Calculated properties

Calculations on an O_Te center in B8 magnesium telluride (growth conditions giving the lowest defect formation energy) with r²SCAN+rVV10 with HSE06 band edges yield a formation energy at the VBM for charge state +1 of 2.03 eV, a formation energy at the VBM for charge state 0 of 2.17 eV, a formation energy at the VBM for charge state -1 of 4.16 eV and a formation energy at the VBM for charge state -2 of 6.17 eV. With r2SCAN, we obtain for Al at infinite dilution in TiPt8 (No. 139) (remark: it replaces Ti; with a chemical potential of -4.39 eV for the replaced atom) an enthalpy of solution from the pure element of -3.10 eV. With r²SCAN with HSE06 band edges, we obtain for a V_Sn center in Er3CuSnS7 (No. 173) (remark: further charges may be stable; 4f levels left out) an E(+2/0) - E_VBM of 0.78 eV, an E_CBM - E(+2/0) of 1.70 eV, an E(0/-2) - E_VBM of 1.26 eV, an E_CBM - E(0/-2) of 1.23 eV, an E(-3/-4) - E_VBM of 1.93 eV and an E_CBM - E(-3/-4) of 0.56 eV. Calculations on a N_O center in Zn2OS (No. 122) with r²SCAN with HSE06 band edges yield an E_ZPL (electron capture, initial charge 0) of 1.54 eV, a lattice relaxation energy for electron capture by the 0 charge state of 0.30 eV, a mean phonon energy E_ph for capture of an electron by the 0 charge state of 40 meV, a lower bound on the Huang–Rhys factor S for electron capture in charge state 0 of 7.4, a classical ΔE_b for nonradiative electron capture at charge 0 of 1.29 eV and an E_em (radiative e⁻ capture, initial charge 0) of 1.24 eV. With r2SCAN, we obtain for the (100) facet of TbAsSe (No. 62) (Se-terminated, with Tb beneath) a surface energy per unit area of 0.4 J m-2. With r²SCAN with HSE06 band edges, we obtain for Ge on Y's site in Y4GeO8 (Pnma) (site 8d at 0.1 0.01 0.53) a luminescence band width at room temperature for capture of a hole by the defect with charge -1 of 0.72 eV. Calculations on Cu2SiSe3 (No. 9) with r²SCAN with HSE06 band edges yield a p-type doping limit above the VBM of -0.54 eV and a depth of the n-type pinning level below E_C of 0.71 eV. Calculations on N on O's site in rhombohedral YOF (R-3m) with DD-RSH-CAM yield an E_ZPL (electron capture, initial charge 0) of 4.61 eV, a lattice relaxation energy for electron capture by the 0 charge state of 1.38 eV, a mean phonon energy E_ph for capture of an electron by the 0 charge state of 49 meV, a lower bound on the Huang–Rhys factor S for electron capture in charge state 0 of 27.9, a classical ΔE_b for nonradiative electron capture at charge 0 of 1.89 eV and an E_em (radiative e⁻ capture, initial charge 0) of 3.23 eV. Calculations on the (100) facet of Nb3Si2 (No. 127) (terminated by a half layer of Nb, with Si beneath) with r2SCAN yield a surface energy per unit area of 2.4 J m-2. Calculations on the (11-20) facet of tricalcium tungstate (No. 148) (terminated by a half layer of O, with Ca, CaO2, 2 O, 2 W, 2 O, CaO2, Ca, 2 O and 2 Ca beneath, from the bulk band edges) with HSE06 yield an ionisation energy of 6.7 eV. Calculations on interstitial K (K_i) diffusion in α-quartz germanium dioxide (+1 charge state) with RPA+ on HSE06's orbitals (remark: this method missed its lab check) yield a migration energy barrier in the [0 0 1] direction of 0.25 eV. With r2SCAN, we obtain for the (10-10) facet of PrCuPb (No. 194) (terminated by a half layer of Pr, with CuPb beneath) a work function of 2.2 eV. With r2SCAN, we obtain for the (001) surface of Sm5Ir2 (C2/c) (ending in half a plane of Sm over Sm and SmIr) an outward relaxation of surface Sm atoms relative to the slab center of -0.14 Å. Calculations on Ge2VI6 (No. 12) with r²SCAN+U+rVV10 yield a local magnetic moment on V of 2.70 μB. With r²SCAN with HSE06 band edges, we obtain for a N_O center in bronze-phase titanium dioxide (lattice site 4i, frac. coords [0.26, 0, 0.15]) an emission bandwidth at room temperature for electron capture by a center of charge 0 of 0.68 eV. With HSE06, we obtain for NiPtS4 (P2/m) a computed band gap of the monolayer of 1.32 eV. Calculations on Dy-site Fe in hexagonal AgDy3GeS7 (No. 173) with r²SCAN with HSE06 band edges yield an emission bandwidth at room temperature for electron capture by a center of charge 0 of 0.34 eV. With r²SCAN+rVV10 with HSE06 band edges, we obtain for a Ta_Ge center in α-germanium telluride (No. 160) (growth conditions giving the lowest defect formation energy) a formation energy at the VBM for charge state +3 of 1.79 eV, a formation energy at the VBM for charge state +2 of 1.95 eV, a formation energy at the VBM for charge state +1 of 2.21 eV, a formation energy at the VBM for charge state 0 of 2.65 eV, a formation energy at the VBM for charge state -2 of 4.04 eV and a formation energy at the VBM for charge state -3 of 4.96 eV. Calculations on a random mixed crystal of MoTe1.267S0.733 (No. 194) with r²SCAN+rVV10 yield a mean separation between nearest-neighbor molybdenum and sulfur atoms of 2.41 Å and a mean separation between nearest-neighbor molybdenum and tellurium atoms of 2.72 Å. Calculations on a random mixed crystal of Y0.767Zr0.233Si (No. 63) with r2SCAN yield a ΔE_f of -0.9 eV/atom. With r²SCAN with HSE06 band edges, we obtain for a V_N center in BeCN2 (No. 122) (remark: further charges may be stable) an unpaired-electron count n_unp at a net charge of +1 of 0.00 and an unpaired-electron count n_unp at a net charge of 0 of 1. With HSE06 on a learned potential's paths, we obtain for Y migration by the vacancy mechanism in Y3GaO6 (Cmc21) (charge: 3, path: the easiest) a migration barrier of 1.80 eV. Calculations on the (10-11) facet of MnTa4S8 (No. 194) (terminated by a half layer of S, with Mn, 2 S, 2 S and 4 Ta beneath) with r2SCAN yield a work function of 5.3 eV. Calculations on a V_Cs^0 center in Cs2SiP2 (No. 72) (Cs-rich conditions) with r²SCAN+rVV10 yield an unrelaxed E_form of 2.17 eV.